Simulation summary

GGA-PBEsol gives the neutral point defect Hᵢ in TaNbMoAl₉ (No. 42) (vs. pure elements, 36 atoms/cell) a defect formation energy of 0.95 eV.

HSE gives the neutral point defect V_Ga in LaY₂Ga₆ (No. 162) (vs. pure elements, 27 atoms/cell) (remark: doubtful: it includes the strain energy of another functional's geometry) a defect formation energy of 2.14 eV.

r2SCAN+D3(BJ) gives a neutral Al-on-Rh antisite in RhCu2Al3 (P-3m1) (36-atom cell, from the pure elements) (remark: doubtful) a defect formation energy of 3.16 eV.

PET-OMat-S (machine-learned potential) predicts that the neutral point defect Srᵢ in NaSr₄B₃N₆ (No. 229) (vs. pure elements, 28 atoms/cell) has a defect formation energy of 5.57 eV.

SevenNet-l3i5 (machine-learned potential) predicts that a neutral Ba vacancy in Ba2LaNbO6 (P21/c) (40-atom cell, from the pure elements) has a defect formation energy of 6.91 eV.

GGA-PBEsol predicts that the neutral point defect S_Te (site 2 of 2) in Pb₄SSeTe₂ (No. 10) (vs. pure elements, 32 atoms/cell) has a defect formation energy of -0.21 eV.

r2SCAN+rVV10 gives the neutral point defect Sᵢ in W₃MoS₆Se₂ (No. 187) (vs. pure elements, 36 atoms/cell) a defect formation energy of 1.21 eV.

SevenNet-l3i5 (machine-learned potential) gives a neutral V-on-Nb antisite (site 1 of 2) in TiNb2V3N6 (P1) (36-atom cell, from the pure elements) a defect formation energy of 0.14 eV.

GGA-PBEsol gives a neutral Al-on-Sc antisite (site 2 of 2) in ScAl2N3 (Cm) (36-atom cell, from the pure elements) a defect formation energy of 0.31 eV.

GGA-PBEsol predicts that the neutral point defect Ag_Sc in ScAg₂Sb (No. 123) (vs. pure elements, 32 atoms/cell) has a defect formation energy of 2.58 eV.

HSE gives a neutral W vacancy (3-fold site) in TaNbW2C3 (R3m) (28-atom cell, from the pure elements) (remark: doubtful: it includes the strain energy of another functional's geometry) a defect formation energy of 2.02 eV.

PET-OMat-S (machine-learned potential) predicts that a neutral Al vacancy (site 1 of 5) in Mo2CoAl9 (P1) (36-atom cell, from the pure elements) has a defect formation energy of 1.12 eV.

r²SCAN gives a neutral V-on-W antisite in VWCr2 (P4/mmm) (32-atom cell, from the pure elements) a defect formation energy of -0.14 eV.

r2SCAN+SOC predicts that the neutral point defect V_Zn (site 1 of 3) in Pt₂Cu₃Zn₃ (No. 47) (vs. pure elements, 32 atoms/cell) (remark: doubtful: it includes the strain energy of another functional's geometry) has a defect formation energy of 1.60 eV.

HSE gives a neutral P vacancy (site 3 of 6) in In2Ga2P3As (R3m) (48-atom cell, from the pure elements) (remark: doubtful: it includes the strain energy of another functional's geometry) a defect formation energy of 3.26 eV.

HSE gives a neutral S-on-Sb antisite (site 2 of 2) in a sheet of Sb2S3 (30-atom cell, S-rich) (remark: doubtful: it includes the strain energy of another functional's geometry) a defect formation energy of 2.07 eV.

GGA-PBEsol gives the neutral point defect V_Sc (site 2 of 2) in Sc₃PdAg₃O₈ (No. 12) (vs. pure elements, 30 atoms/cell) (remark: doubtful: the cell isn't fully relaxed) a defect formation energy of 11.95 eV.

BEEF-vdW gives a neutral Co vacancy in Mg2CoZn3 (R-3m) (24-atom cell, from the pure elements) (remark: doubtful) a defect formation energy of 1.02 eV.

r²SCAN predicts that the neutral point defect Cu_Pd in TaPd₂Cu (No. 139) (vs. pure elements, 32 atoms/cell) has a defect formation energy of 1.27 eV.

HSE gives the neutral point defect Al_Ga (4-fold site) in Ca₂ZnGa₃Al₄ (No. 115) (vs. pure elements, 30 atoms/cell) (remark: doubtful: it includes the strain energy of another functional's geometry) a defect formation energy of 0.20 eV.

HSE gives the neutral point defect V_Cd (site 4 of 6) in Cd₆STe₅ (No. 156) (vs. pure elements, 36 atoms/cell) (remark: doubtful: it includes the strain energy of another functional's geometry) a defect formation energy of 3.34 eV.

PET-MAD-S 1.6 (machine-learned potential) predicts that the neutral point defect V_Ta (next to 5 Al, 7 Cu, 3 Ta and 1 W) in Ta₃WCu₄Al₄ (No. 8) (vs. pure elements, 36 atoms/cell) has a defect formation energy of 3.57 eV.

r²SCAN gives the neutral point defect v_I in CsVI₃ (No. 194) (vs. pure elements, 30 atoms/cell) (remark: not the ground state) a defect formation energy of 3.10 eV.

optB88-vdW gives the neutral point defect V_W (site 2 of 3) in W₅Mo₃ (No. 123) (32-site supercell, μ_Mo at the Mo-rich limit) (remark: doubtful: it includes the strain energy of another functional's geometry) a defect formation energy of 2.96 eV.

r²SCAN gives the neutral point defect V_Al in TaFe₂Al (No. 123) (vs. pure elements, 32 atoms/cell) a defect formation energy of 5.05 eV.

GGA-PBEsol predicts that a neutral Li-on-Cd antisite in RbLiCdS2 (I-4m2) (25-atom cell, from the pure elements) has a defect formation energy of 0.25 eV.

SevenNet-l3i5 (machine-learned potential) predicts that a neutral Ga vacancy (4-fold site) in La2Ag4ZnGa3 (P-4m2) (30-atom cell, from the pure elements) has a defect formation energy of 1.17 eV.

r²SCAN gives the neutral point defect V_Sn in Ag₂SnSbTe₄ (No. 10) (vs. pure elements, 32 atoms/cell) a defect formation energy of 1.19 eV.

r²SCAN gives the neutral point defect V_Pd (site 4 of 5) in ZrTi₃Pd₁₂ (No. 123) (vs. pure elements, 32 atoms/cell) a defect formation energy of 2.17 eV.

HSE gives the neutral point defect V_Ca in CaCoGa₄ (No. 51) (vs. pure elements, 24 atoms/cell) (remark: doubtful: it includes the strain energy of another functional's geometry) a defect formation energy of 2.80 eV.

vdW-DF-C09 gives the neutral point defect Cuᵢ in YPt₂Cu₂ (No. 139) (vs. pure elements, 25 atoms/cell) (remark: doubtful: it includes the strain energy of another functional's geometry) a defect formation energy of 0.42 eV.

HSE gives the neutral point defect Zr_Y (6-fold site) in Y₃Zr₂N₄ (No. 164) (vs. pure elements, 36 atoms/cell) (remark: doubtful: it includes the strain energy of another functional's geometry) a defect formation energy of 0.31 eV.